Simulation summary

| formula | space group | system | functional | remark | result |
|---|---|---|---|---|---|
| HCl(ad) → Cl(ad) + H(ad) on the Al-terminated Al3Ta(110) slab pre-dosed with 9.3 C per nm² | - | surface cell area 1.4 nm² | harmonic transition-state theory on RPBE//rev-vdW-DF2 | the layer has a lower arrangement that the search missed; the barrier may be far too high, as the path may not begin at the reactant's lowest pose; the surface itself rearranges; the layer rearranges into a higher form than its reference, and a lower one may exist; the search may have missed a lower arrangement of the layer; may include a further rebuilding of the surface; any barrier to entering the layer is left out | decadic logarithm of the reactive sticking coefficient at 300 °C in the absence of blocking by the layer -6.2 |
| vacant O site in amorphous In–Ge oxide (In:Ge = 5:1) | - | average over 7 sites with 2 In + 1 Ge around the O site, EF at the CBM, relative to ½O2 | HSE06 | a learned potential made the glass; not checked against measurements | ΔEf (charge +2) 2.35 eV |
| zircon-type hafnium silicate | - | Pd atom occupying a Si lattice site | G0W0@r2SCAN + r2SCAN relaxation energies | less sure for a partly filled d or f shell; an unsure finite-size correction; the host's gap may be too narrow; not converged with the cell's size; not checked against measurements | transition level ε(-4/-3) measured from the VBM 6.22 eV |
| wurtzite GaN | P63mc | S on N's site next to a vacancy of Ga, in its lowest form at each charge | DD-r2SCAN | not checked against measurements | relaxation volume in charge state -1 with the Fermi level at the valence band maximum 9.1 Å^3; relaxation volume for q = -1, EF at the CBM 3.1 Å^3; strain derivative of the defect formation energy, dE_f/dε, for biaxial tension in the (001) plane, q = -1, EF at the VBM -113 meV/%; strain derivative of the defect formation energy for uniaxial stress along [100] (tensile strain positive), charge state -1, EF at the VBM, minimum over defect orientations -54 meV/%; formation energy change per unit tensile strain under [100] uniaxial stress, highest value over orientations, q = -1, EF at the valence band maximum -11 meV/% |
| the reaction Ru(acac)2(CO)2* → Ru(CH3C(O)CHC(CH2)O)(acac)(CO)2* + H* on Ru(0001) precovered with 23.9 B per nm² | - | 1.59 nm² cell, acac: acetylacetonate | r2SCAN+rVV10//rev-vdW-DF2 | the same calculation in rev-vdW-DF2 missed its lab check on clean surfaces' barriers; the surface itself rearranges; the search may have missed a lower arrangement of the layer | forward barrier Ea,fwd, referenced to the adsorbed reactant 1.39 eV; saddle-point energy with respect to the gaseous reactant -0.70 eV; transition-state destabilisation relative to the clean surface, both energies referenced to the gas (positive = less stable) 2.95 eV |
| W(110) (clean) | - | band of the W-O stretch of O bonded to Mo and three W (mixed with the antisymmetric W-O stretch of O bonded to Mo and three W; antisymmetric Mo-O stretch of O bonded to Mo and three W; the 3rd highest in wavenumber of 3 such; one mode per cell) at the reacting site after the step MoO2Cl* → MoO2* + Cl* (earlier: MoO2Cl2 dissociates at its bond to Cl), cell area 1.1 nm² | r2SCAN+rVV10 | such values missed their lab check in r2SCAN+rVV10; other bonds also changed, which the equation doesn't show; the product may have lower forms | harmonic vibrational wavenumber ν̃ 319 1/cm |
| reactant complex of the gas-phase abstraction Ir(EtCp)(CO)2 + Cl → Ir(cyclo[C(CHCH3)CHCHCHCH])(CO)2 + HCl | - | total electron spin 1/2 | PBE0-D3(BJ)//ωB97X-D3(BJ) | not checked against measurements | H(298 K) − ΣH(free reactants, 298 K) -138.0 kJ/mol |
| pristine (010) facet of β-phase Ga2O3 | - | C atom (bonded to H, 2 C and Hf) of intact adsorbed HfCp(NMe2)3, coverage 0.73 × 10¹⁴ cm⁻² | HSE06 ΔSCF on r2SCAN+rVV10 geometries | its lab check passed, but had no case like this; the surface is metastable, as it has a lower form; partly dissociated, with a bond stretched by over 18%; a bond of the surface opens | C 1s binding energy (referenced to the vacuum level of the adsorbate-free surface, calibrated to one measured line) 289.41 eV |
| Si0.5Ge0.5(100) (2×1), H-capped on every dimer atom, with 4.9 nm⁻² of the H exchanged for Cl | - | recoil ejection of SiCl from the surface, T = 0 K, supercell area 1.22 nm², one trajectory following a 7.965 eV outward normal recoil of the whole SiCl species, with its Si atom 2.03 Å deeper than the topmost atom and 3 Si–Ge bonds to the surface | r2SCAN molecular dynamics | - | rise in potential energy 120.3 fs into the simulation 5.81 eV; rise in potential energy 148.9 fs into the simulation 5.91 eV; rise in potential energy 181.9 fs into the simulation 6.30 eV |
| O vacancy near the interface of amorphous HfO2 on monolayer MoS2 | - | site in the amorphous HfO2 film, 3.0 Å off interface 2, CN = 4 (Hf) | r2SCAN+rVV10 | one site in one model; shallow levels aren't counted; a nearby site is lower; a lower state of another sort isn't counted; a lower structure may be missing | charge state of lowest formation energy for EF from Ev to Ec of monolayer MoS2 2 e |
| m-zirconia | - | Y–Sc complex (Y_Zr–Sc_Zr), charge -1, spin 1/2, about C1 symmetry, nucleus: Zr with 7 O at 2.06 to 2.29 Å, 4.88 Å from the atom with the most spin | HSE06 | this charge is never the stable one; the isotropic part is numerically unsure by about 3 MHz; the isotropic part lacks core polarization | ⁹¹Zr isotropic hyperfine coupling constant -0.91 MHz |
| nitrided SiO2 film on a 4H-SiC(11-20) substrate | - | O atom (bonded to 2 Si at 1.60 to 1.62 Å with an angle of 123°; 5.4 Å from the defect's centre; 3.3 Å into the amorphous SiO2 from the other interface) at interstitial H (charge -1; 3.5 Å into the amorphous SiO2 from the interface) in a stack | HSE06 ΔSCF | atoms' shifts narrowly missed their lab check; one small model of the interface | O 1s core-level shift with respect to the mean binding energy in the interior of a-SiO2 without the defect -0.71 eV |
| one Ca atom on free-standing monolayer 1H-WS2 with a vacancy of one W and all its six S neighbours | - | where it lands | r2SCAN+rVV10 | this method missed its lab check | magnitude of z relative to the sheet midplane 1.41 Å |
| reaction AlH2(Me-amd)* → AlH(Me-amd)* + H* on Al-terminated NiAl(100) | - | Me-amd: N,N'-dimethylacetamidinate | harmonic transition-state theory on optB88-vdW//rev-vdW-DF2 | the same calculation in rev-vdW-DF2 missed its lab check on barriers | log10 kf(200 °C) in s⁻¹ 7.6; log10 kf(300 °C) in s⁻¹ 8.6; log10 kf(400 °C) in s⁻¹ 9.4; log10 kb (s⁻¹ per site, unit coverages) at 300 °C 8.5; log10 of the reaction probability per incident gas molecule at 300 °C 0.0 |
| HfZrO4 (HZO) | Pc | vacancy–W complex (V_O–W_Hf), polar orthorhombic phase, Hf and Zr in alternate (001) planes, charge +1, spin 1/2, on the O site with 2 Hf and 2 Zr at a mean 2.19 Å, about C1 symmetry, nucleus: Zr with 7 O at 2.02 to 2.27 Å, 3.44 Å from the atom with the most spin | HSE06 | hardly checked against measurements for such a metal; the isotropic part is numerically unsure by about 3 MHz; the isotropic part lacks core polarization | ⁹¹Zr isotropic hyperfine coupling constant -6.14 MHz |
| hexagonal TaB2 (tantalum diboride) | P6/mmm | Fe atom occupying a Ta lattice site | PBEsol on r2SCAN geometries | not checked against measurements | solution energy of Fe relative to bulk Fe and bulk Ta 1.20 eV |
| Al-terminated Ni2Al3(10-11) with an adsorbed I atom | - | - | optB88-vdW//rev-vdW-DF2 | the same calculation in rev-vdW-DF2 missed its lab check on binding energies | adsorption Gibbs free energy ΔG_ads(T, p) at T = 200 °C and p = 10 Pa, harmonic approximation -2.39 eV; adsorption Gibbs free energy ΔG_ads(T, p) at T = 300 °C and p = 10 Pa, harmonic approximation -2.18 eV; adsorption Gibbs free energy ΔG_ads(T, p) at T = 400 °C and p = 10 Pa, harmonic approximation -1.98 eV |
| bixbyite indium oxide | - | vacancy–Ga complex (V_In–Ga_In), In sites: CN = 6 to O, d_avg = 2.19 Å, and CN = 6 to O, d_avg = 2.19 Å, M = 2 μB (q = +1), 1 μB (q = 0) | DD-r2SCAN | the same atoms are lower as another defect | transition level ε(0/+1) measured from the VBM 1.41 eV; transition level ε(0/+1) measured down from the CBM 2.11 eV |
| ferroelectric orthorhombic hafnium oxide | - | C–C complex (C_O–C_O), charge +4, at a 4-fold site of O, C1 symmetry, local vibrational mode: the 2nd highest of 4 | r²SCAN | - | fraction of the mode's kinetic energy on one of the two C atoms of the defect 0.73; fraction of the mode's kinetic energy on an O atom 1.37 Å from the defect's C (larger fraction of 2 such atoms) 0.12; mode kinetic energy fraction on O at 1.37 Å from the defect C atom (lower value of 2 such neighbors) 0.10; fractional contribution to the mode's kinetic energy from the defect's other carbon atom 0.03 |
| oxidation of the Si–Si bond in the silicon cluster model Si(SiH3)F2-SiH3 by HO2⁻ in aqueous solution | - | +2 explicit H₂O, c(etchant) = 1 mol/L, stepwise oxidation, alternative to the most favorable path found | ωB97M-V/SMD//B3LYP-D4 | this method missed its lab check; rough, as a constrained structure stands in for a saddle | free energy of activation ΔG_act (25 °C, max. rise from reactants or any prior minimum) 34.6 kJ/mol |
| vitreous GeSe2 | - | one He atom, at the bottleneck in one periodic cell, closest contact 2.82 Å between He of the gas and Se of the glass, opening centred 2.46 Å from the nearest atom of the undisturbed structure | r2SCAN+rVV10 | a learned potential made the glass | length of the activated jump 5.2 Å; maximum displacement of any glass atom between the initial and final states of the hop 0.2 Å; single-hop migration barrier from the shallower site (coarser settings) 0.13 eV; ΔE‡ for that one hop from the deeper to the shallower site (coarser settings) 0.20 eV |
| an extra Mg atom in amorphous Ta39Al14N47 | - | relaxed from the largest voids, mean over sites | RPBE on r2SCAN geometries | the same calculation in r2SCAN missed its lab check; a learned potential made the glass; single hops understate the barrier to diffusion | lowest single-hop migration barrier 1.27 eV; solution energy at the saddle point of the lowest-barrier hop, relative to bulk Mg 2.19 eV |
| gas-phase abstraction Ru(C6H6)(chd) + F → Ru(cyclo[CH2CHCHCHCHCH])(C6H6) + HF | - | chd: 1,3-cyclohexadiene | PBE0-D3(BJ)//ωB97X-D3(BJ) | the same calculation in ωB97M-V missed its lab check on transition metals' reaction enthalpies | 298 K reaction enthalpy -201.3 kJ/mol |
| a-In-Ga-O (cation ratio In:Ga = 1:2) | - | 48 Ga atoms, quenched sample no. 5, free of defects | r²SCAN | not checked against measurements; a learned potential made the glass | average initial-state Ga 1s binding energy shift of the 21 atoms coordinated by 4 O, relative to the average over all Ga atoms 0.02 eV; average initial-state Ga 1s binding energy shift of the 27 atoms coordinated by 5 O, relative to the average over all Ga atoms -0.02 eV |
| slab of Ge(111) whose top-layer atoms are each capped with one H | - | etch step (*Ge)Ge(OH)3 + HCl(g) → *GeH + GeCl(OH)3(g) (HCl breaking the last Ge-Ge back bond), 1.25 nm² surface cell | rev-vdW-DF2//r2SCAN+rVV10 | not checked against measurements | adsorption energy ΔE_ads of the unreacted species (more negative = more strongly bound) -0.44 eV; reaction energy from separated reactants to separated products 0.13 eV; reaction energy from separated reactants to adsorbed products -0.14 eV; desorption energy E_des of the volatile product 0.27 eV |
| cubic BN (F-43m) with Si on 6.25% of the B sites (5.3×10²¹ cm⁻³) | - | periodic array of neutral dopants, at the undoped r2SCAN lattice, no spin-orbit coupling | r²SCAN | the same calculation in HSE06 missed its lab check | Drude effective mass of the dopant-free host with as many conduction electrons, modelled with rigid bands 0.481 m_e; unscreened plasma frequency ħω_p (rigid-band model of the undoped host, same electron density) 3.90 eV |
| a-In-Ga-O (cation ratio In:Ga = 3:1) | - | In atom (bonded to 6 O; 3.48 Å from the defect) at an O vacancy holding one H (charge -1; as H on metal; the missing O was bonded to 2 In and 2 Ga; nearest metals Ga at 1.8 Å, In at 2.3 Å, In at 2.6 Å, Ga at 3.4 Å and Ga at 3.5 Å) | r²SCAN | such values missed their lab check, which had only other elements; a learned potential made the glass; the structure isn't a minimum in HSE06; it may ionize in a larger cell; metals trap two of the electrons, and in HSE06 such forms are almost never as stable as charge +1; includes a lasting rearrangement of the glass | nuclear quadrupole interaction constant C_Q(¹¹⁵In) 68 MHz; quadrupolar asymmetry parameter ηQ 0.89 |
| the gas-phase silylation Mo(CH2CHCH2)4 + Si2H6 → Mo(CH2CHCH2)3(SiH3) + SiH3CH2CHCH2 | - | - | r2SCAN-D4//ωB97X-D3(BJ) | not checked against measurements | 298 K reaction enthalpy 11.9 kJ/mol |
| alpha-alumina | - | H–Hf complex (H_i–Hf_Al), total magnetic moment 0 μB for q = +2 and 1 μB for q = +1, metastable configuration at q = +1 | HSE06 | one charge is never the lowest (negative U); the pair isn't bound at some charges; such values missed their lab check | spectral width of the emission at T = 0 K (h⁺ capture, initial q = +1) 0.70 eV |
| an intermediate of the gas-phase reaction Hf(N(CH3)2)3Cp + Si(NH2)4 → Hf(N(CH3)2)2(NH2)Cp + Si(NH2)3(N(CH3)2) | - | singlet, with both the old and the new bonds; second reactant: a molecular model of an amino group; surface modeled: silicon nitride | ωB97X-D3(BJ) | - | entropy relative to the separated reactants at 298 K and 1 bar -254.5 J/(mol K); hafnium–nitrogen interatomic distance for the additional bond joining the reactants 2.40 Å; MBO of the extra Hf–N bond between the two reactants 0.44; Hirshfeld charge of the first reactant fragment -0.06 e |
| SiCl3OC(CH3)(CHC(CH3)(O))* → SiCl2OC(CH3)(CHC(CH3)(O))* + Cl* on Co/Si-terminated CoSi2(110) | - | - | RPBE//rev-vdW-DF2 | not checked against measurements; a lower, chelated state may have been missed | reaction energy at infinite separation of the adsorbed species -0.63 eV |
| the aqueous oxidation of the Si-Si bond of SiH-Si at a corner of a ten-atom cage cut from silicon and capped with H, as on a (111) face (a cluster model of silicon) by H2O2 with NH3 | - | 3 further explicit waters, etchant at 1 mol/L, its parts already together, an alternative to the lowest path found, multistep oxidation | ωB97M-V/SMD//B3LYP-D4 | this method missed its lab check | free energy of activation ΔG_act (25 °C, max. rise from reactants or any prior minimum) 91.1 kJ/mol |